Relaxed structures from a DFT study of Ca on Al's site next to Zr on Al's site in Al2O3 (R-3c)

They can include metastable forms, forms that only their symmetry keeps from distorting, and reference structures, such as a clean host or a free molecule. Many lattices were held, and may come from another functional. Learned potentials proposed many of the starting structures, and made any amorphous part.

A supercell with the defect (74 Al, 1 Ca, 114 O and 1 Zr atoms, charge +2, net moment 2 μB), relaxed in HSE06:
190
Lattice="4.7596 10.9917 -4.3321 7.1393 -9.6178 -4.3321 -11.8989 -1.374 -4.3321" pbc="T T T"
Al 0.006 -0.003 -11.076
Al 0.003 -2.757 -10.58
Al -2.378 1.377 -10.578
Al 2.391 1.372 -10.574
O -0.909 -4.138 -9.751
O -3.109 -2.88 -9.765
O 4.042 -1.262 -9.76
O -0.929 4.128 -9.762
O -3.093 -5.393 -9.744
O 1.651 -2.856 -9.729
O -0.716 -1.262 -9.742
O -3.272 -0.004 -9.721
O 1.458 0.003 -9.741
O 6.213 0.008 -9.747
O -0.726 1.252 -9.736
O 4.039 1.273 -9.749
O 1.645 2.849 -9.735
O -3.115 2.858 -9.749
O -3.117 5.371 -9.746
Al -4.748 -5.481 -8.905
Al 0.005 -5.508 -8.932
Al -2.373 -1.42 -8.945
Al 2.414 -1.362 -8.916
Al 7.118 -1.369 -8.902
Al -4.756 2.748 -8.932
Al 4.756 2.746 -8.896
Al -0.021 2.762 -8.931
Al -2.376 6.849 -8.908
Al 0.021 0.01 -8.45
Al -4.77 -8.211 -8.397
Al -2.382 -4.153 -8.444
Al 2.4 -4.122 -8.431
Al -4.766 -0.015 -8.438
Al 4.777 0.01 -8.433
Al 9.498 -0.029 -8.393
Al -2.39 4.132 -8.443
Al 2.378 4.118 -8.423
Al -4.719 8.235 -8.402
O -3.84 -9.619 -7.592
O -6.42 -8.353 -7.554
O -1.641 -8.346 -7.572
O -4.024 -6.753 -7.571
O 0.741 -6.76 -7.591
O -6.212 -5.5 -7.588
O -1.445 -5.501 -7.573
O 3.306 -5.49 -7.576
O 0.733 -4.256 -7.591
O -4.029 -4.243 -7.588
O 5.507 -4.22 -7.581
O -1.65 -2.673 -7.646
O -6.411 -2.643 -7.593
O 3.118 -2.636 -7.584
O 7.876 -2.626 -7.585
O -3.837 -1.398 -7.598
O 5.691 -1.37 -7.587
O 10.449 -1.389 -7.554
O -6.393 -0.118 -7.574
O 3.138 -0.115 -7.628
O 7.865 -0.11 -7.568
O -4.035 1.482 -7.582
O 5.498 1.493 -7.586
O 10.253 1.479 -7.589
O -6.217 2.731 -7.589
O 8.056 2.747 -7.569
O -1.478 2.757 -7.64
O 3.304 2.752 -7.589
O -4.031 3.994 -7.572
O 0.714 4.033 -7.597
O 5.483 4.01 -7.574
O -6.401 5.592 -7.568
O -1.658 5.609 -7.587
O 3.097 5.605 -7.574
O -3.834 6.858 -7.573
O 0.899 6.884 -7.579
O -6.402 8.133 -7.593
O -1.665 8.13 -7.587
O -4.02 9.737 -7.558
O 0.923 -1.337 -7.548
O -1.582 -0.153 -7.493
O 0.695 1.47 -7.509
Al 0.051 -2.76 -6.866
Al -2.402 1.34 -6.854
Al -4.796 -2.783 -6.751
Al -7.144 -6.865 -6.745
Al -2.385 -6.867 -6.732
Al 2.379 -6.859 -6.721
Al 9.521 -2.761 -6.742
Al 4.786 -2.746 -6.742
Al -7.142 1.356 -6.746
Al 2.434 1.366 -6.742
Al 7.135 1.37 -6.739
Al -4.747 5.492 -6.736
Al -0.015 5.536 -6.741
Al 4.749 5.477 -6.722
Al -2.374 9.62 -6.737
Al 0.017 -5.555 -6.311
Al -4.765 -5.503 -6.264
Al -2.487 -1.46 -6.311
Al -7.134 -1.373 -6.26
Al 2.457 -1.392 -6.264
Al 7.144 -1.376 -6.262
Al -9.499 2.747 -6.259
Al -4.811 2.748 -6.311
Al 4.786 2.758 -6.254
Al 0.015 2.866 -6.312
Al 7.137 6.847 -6.254
Al -2.381 6.877 -6.263
Al 2.354 -9.605 -6.247
Al 4.759 -5.494 -6.228
Al 2.386 6.866 -6.225
O -0.884 -1.94 -5.478
O 1.929 0.124 -5.457
O -1.218 1.731 -5.465
O 4.013 -9.737 -5.397
O 1.642 -8.118 -5.407
O 6.329 -8.002 -5.366
O -0.924 -6.859 -5.414
O 3.813 -6.859 -5.402
O -3.119 -5.615 -5.407
O 1.631 -5.599 -5.421
O 6.422 -5.566 -5.413
O -5.503 -4.026 -5.423
O 4.037 -4.012 -5.424
O -8.027 -2.779 -5.424
O -3.356 -2.787 -5.421
O 1.446 -2.768 -5.442
O 6.234 -2.75 -5.422
O -10.089 -1.485 -5.372
O -5.492 -1.492 -5.427
O 4.078 -1.505 -5.422
O -7.844 0.122 -5.408
O -3.095 0.099 -5.437
O 6.426 0.113 -5.415
O -10.443 1.381 -5.402
O -5.657 1.378 -5.42
O 3.911 1.425 -5.401
O -7.853 2.628 -5.417
O 1.637 2.645 -5.432
O 6.438 2.633 -5.418
O -5.47 4.223 -5.418
O 4.033 4.233 -5.415
O -0.726 4.289 -5.422
O -3.298 5.502 -5.409
O 1.461 5.501 -5.421
O 6.216 5.487 -5.406
O 4.037 6.739 -5.401
O -0.734 6.774 -5.42
O 1.609 8.34 -5.41
O 6.424 8.349 -5.404
O 3.761 9.489 -5.366
O -0.774 -4.068 -5.319
O -3.119 2.683 -5.327
Ca -0.076 -0.019 -4.982
Al 2.395 -4.127 -4.585
Al -4.767 -0.016 -4.582
Al 4.769 0.004 -4.581
Al 2.382 4.12 -4.576
Al 4.698 -8.23 -4.529
Al -2.467 -4.134 -4.518
Al -9.47 0.043 -4.532
Al -2.338 4.191 -4.525
Al 4.78 8.185 -4.532
Al 2.361 -6.866 -4.079
Al 4.781 -2.759 -4.107
Al -4.804 -2.749 -4.106
Al -7.121 1.374 -4.093
Al 2.411 1.377 -4.109
Al 0.023 5.531 -4.102
Al 4.759 5.477 -4.087
Al 0.025 -2.817 -4.019
Al -2.448 1.389 -4.007
O 3.105 -5.393 -3.252
O 3.133 -2.897 -3.266
O 0.811 -1.373 -3.25
O -4.077 -1.27 -3.261
O -6.22 0.003 -3.251
O 0.752 1.391 -3.268
O 0.938 4.167 -3.256
O 0.932 -4.162 -3.235
O -1.669 -2.877 -3.216
O -1.608 -0.031 -3.243
O 3.325 -0.002 -3.237
O -4.066 1.268 -3.235
O -1.659 2.883 -3.214
O 3.113 2.864 -3.249
O 3.119 5.379 -3.247
Al -2.487 -1.424 -2.4
Al 2.475 -1.435 -2.423
Al 0.015 2.857 -2.413
Zr 0.009 0.006 -1.903
